{"compound": "Ba3Bi2ScO9", "space_group": "P-3m1, trigonal", "method": "r2SCAN meta-GGA", "visible transmittance T_vis at a film thickness of 10 nm [%]": 78, "spectral width of the hyperbolic regime [eV]": 0.49, "mean ε2 over 800–2500 nm (interband only, no Drude term)": 0.30}
{"compound": "ScRuSn", "space_group": "P4/nmm", "method": "r2SCAN meta-GGA", "average Bader charge of Sc [e]": 1.54, "average Bader charge of Ru [e]": -1.10, "average Bader charge of Sn [e]": -0.44}
{"compound": "YZnAl3", "space_group": "I4mm, tetragonal", "method": "r2SCAN meta-GGA", "d_NN(Zn–Al) [angstrom]": 2.39, "d_NN(Y–Al) [angstrom]": 3.16}
{"compound": "Sc5Ni2Ga5", "space_group": "C2/m, monoclinic", "method": "r2SCAN meta-GGA", "N(E_F) [per eV per atom]": 0.71}
{"compound": "HfVFe", "space_group": "Imma, orthorhombic", "method": "r2SCAN meta-GGA", "spectral width of the hyperbolic regime [eV]": 0.00, "mean ε2 over 800–2500 nm (interband only, no Drude term)": 35}
{"compound": "Y6Zn2S3", "space_group": "C2/m, monoclinic", "method": "r2SCAN meta-GGA", "EFG V_zz (Zn) [×10²¹ V/m²]": -5.72, "EFG asymmetry (Zn)": 0.02, "magnitude of e²qQ/h at the Zn site [MHz]": 16.9, "highest-frequency Zn NQR line [MHz]": 5.06}
{"compound": "Ti3ZnO", "space_group": "Cmcm, orthorhombic", "method": "r2SCAN meta-GGA", "magnitude of e²qQ/h at the O site [MHz]": 0.625, "highest-frequency O NQR line [MHz]": 0.183}
{"compound": "Cs2NbOF5", "space_group": "I4mm, tetragonal", "method": "r2SCAN meta-GGA", "m_h (∥ ab) [mₑ]": 43}
{"compound": "Hf3FeN", "space_group": "Cmcm", "method": "r2SCAN meta-GGA", "magnitude of the Fe spin magnetic moment with spin-orbit coupling [μB]": 1.67}
{"compound": "BaCu2Zn", "space_group": "R-3m, rhombohedral", "method": "r2SCAN meta-GGA", "Ba-5d N(E_F) per eV per Ba atom": 1.03, "Cu-3d N(E_F) per eV per Cu atom": 0.099, "Zn-3d N(E_F) per eV per Zn atom": 0.009}
{"compound": "Zr3Mn2Au", "space_group": "P4/mmm, tetragonal", "method": "r2SCAN meta-GGA", "bare Drude plasma energy [eV]": 4.85, "lowest of the three principal unscreened plasma energies [eV]": 4.58, "lowest plasmon energy ħω_pl [eV]": 14.25, "localised surface plasmon Q factor (−ε_1/ε_2) for 633 nm light": 0.25, "α_s (opaque sample) [%]": 41, "visible transmittance T_vis at a film thickness of 10 nm [%]": 29}
{"compound": "ScRh6Ga5", "space_group": "Cmmm", "method": "r2SCAN meta-GGA", "interband imaginary permittivity ε″ at 0.5 eV": 20, "interband imaginary permittivity ε″ at 0.75 eV": 25, "interband imaginary permittivity ε″ at 1 eV": 23, "interband imaginary permittivity ε″ at 1.25 eV": 22, "interband imaginary permittivity ε″ at 1.5 eV": 19, "interband imaginary permittivity ε″ at 2 eV": 15}